Simulation summary

| Formula | Symmetry | Method | Remark | Heat of formation [eV per atom] | experiment |
|---|---|---|---|---|---|
| GeO2 | C2/c | MACE-MPA-0+D3(BJ) (machine-learned potential) | - | -1.8 | GeO2 (phase not stated): formation enthalpy -580 kJ/mol, or -2.004 eV/atom (298 K) |
| quartz (SiO2) | P3221 | DFT (r2SCAN) | - | -3.0 | formation enthalpy -910.94 kJ/mol, or -3.1471 eV/atom (alpha, 298 K) |
| Zn2InGaO5 | P63/mmc | DFT (PBEsol) | - | -1.7 | - |
| TaReSn2S8 | Pmm2 | DFT-LDA | doubtful: it includes the strain energy of another functional's geometry | -0.5 | - |
| Ni2AsSb | P-6m2 | PBE+D2 | - | -0.2 | - |
| Na2CoO2 | C2/c | PBE+U | - | -1.4 | - |
| δ-SbNi3 | - | SCAN | doubtful: it includes the strain energy of another functional's geometry | -0.1 | formation enthalpy -0.195 eV/atom (δ) |
| AuCu3-type YIn3 | - | PET-OMat-S (machine-learned potential) | - | -0.4 | - |
| Cd2Hg6SeSTe6 | R3m | PET-OMat-S (machine-learned potential) | - | -0.2 | - |
| Li2HgGa2As | P3m1 | DFT (PBEsol) | - | -0.3 | - |
| TiMoC | P3m1 | SevenNet-0 (machine-learned potential) | - | -0.5 | - |
| Mo8N5 | P-4m2 | AM05 | doubtful: it includes the strain energy of another functional's geometry | -0.5 | - |